AlBP2 in P-4m2 by PBEsol (remark: doubtful: the cell and its end members may not have kept one structure) -> ΔH_mix relative to BP (F-43m) and AlP (F-43m) 259.9 meV/atom